{"compound": "gaseous SiF(CH2CH3)3", "method": "ωB97X-D3(BJ)", "dipole moment [D]": 1.81}